When Ac₂NCl₃ (Ibam) is calculated with r²SCAN+rVV10, the modulus of rigidity is 16.8 GPa, the Young's modulus of elasticity is 44.4 GPa, the Poisson's ratio is 0.32, the crystal density is 6.02 g/cc, the inverse volume compressibility is 39.1 GPa and the universal anisotropic index is 1.2.
We ran r2SCAN meta-GGA on Sr₂NiIrIn₄ (Amm2) and found that its average Sr Bader charge is 1.34 e, its average Ni Bader charge is -0.78 e, its average Ir Bader charge is -1.51 e and its average In Bader charge is -0.10 e.
We ran r²SCAN+rVV10 on Tl3InPu2Te6 (C2/m) and found that its V/N is 34.6 Å³/atom.
When Li2Sb (P-62c) is calculated with r2SCAN meta-GGA, the average Bader volume per Li atom is 4.0 Å3 and the average Bader volume per Sb atom is 51.3 Å3.
We ran r2SCAN meta-GGA on YRu2Ga2 (I4/mmm) and found that its average Y Bader charge is 1.76 e, its average Ru Bader charge is -0.87 e and its average Ga Bader charge is -0.01 e.
We ran r2SCAN meta-GGA on Ca₆Zn₅Al (Cmmm) and found that its number of electrons in occupied 3d states per Zn atom is 10, its zinc 3d band centre (filled states only, Fermi level at zero) is -7.18 eV, its number of electrons in occupied 3p states per Al atom is 3.5 and its aluminum 3p band centre (filled states only, Fermi level at zero) is -1.25 eV.
When Mg3Pd2Ag3 (P-62m) is calculated with r2SCAN meta-GGA (remark: metallic, and in good metals electrons carry most of the heat), the electronic heat conductivity λe at 300 K by the Wiedemann–Franz–Lorenz law is 120 W m-1 K-1, the bulk modulus divided by modulus of rigidity is 2.88, the longitudinal sound velocity is 4.12 km s⁻¹, the shear wave velocity is 2.01 km s⁻¹, the mean sound speed is 2.26 km s⁻¹, the Debye temp. is 260 K and the minimum lattice thermal conductivity is 0.68 W m-1 K-1.
We ran r2SCAN meta-GGA on Hf₄Zr₃ (P6₃/m) and found that its bare intraband plasma frequency ħω_p is 3.63 eV, its smallest eigenvalue of the unscreened plasma frequency tensor is 3.37 eV, its lowest plasmon frequency is 16.63 eV, its −ε′/ε″ (633 nm) is 0.01, its fraction of incident sunlight absorbed by an opaque specimen is 40 % and its T_vis of a 10 nm film is 16 %.
We ran r²SCAN+U on Mn₂ScInO₆ (R3) and found that its number of electrons in occupied 5p states per In atom is 0.7, its indium 5p band centre (filled states only, valence band top at zero) is -4.85 eV, its number of electrons in occupied 2p states per O atom is 5.0 and its oxygen 2p band centre (filled states only, valence band top at zero) is -3.84 eV.
When NaIn(IO₃)₄ (P2₁/c) is calculated with r²SCAN+rVV10 shifted to the HSE06 gap, the static refractive index n(0) is 2.02, the electronic part of the relative permittivity (εel) is 4.07, the 589 nm refractive index is 2.07, the long-wavelength birefringence is 0.186, the optical birefringence at 589 nm is 0.203 and the Abbe value is 25.
We ran r2SCAN meta-GGA on HfNiZn5 (P4/mmm) and found that its lightness in the CIE L*a*b* color space is 78, its redness (a*) is -4, its CIE b* is 3 and its chroma in the CIE L*a*b* colour space is 5.
We ran r2SCAN meta-GGA on iridium-193 Mössbauer spectra of Ti₂IrGa₃ (P6₃/mmc) and found that its iridium isomer shift referenced to metallic iridium is 0.57 mm/s.